At the DLPNO-CCSD(T)/CBS//B3LYP-D4 plus ωB97M-V/SMD solvation level, the aqueous cleavage of the Si-O bond of SiH2(SiH3)-OH (a cluster model of silicon) by HF with H3O⁺ (3 additional explicit water molecules, 1 M preassociated etchant, associative pathway) (remark: this method missed its lab check; the change with temperature is unreliable) shows a decadic logarithm of the Eyring–Polanyi rate per bond in s⁻¹ at 80 °C with the pre-formed etchant complex at 1 mol dm⁻³ of 3.2.